DFT results

Formula  Symmetry  Functional  Theoretical band gap [eV]
triclinic MgCdZnSe2S  P1  PBEsol  1.5